[HSE06+D3] C10H5ClSe3 [P-1]: CBM effective mass = 2.96 m0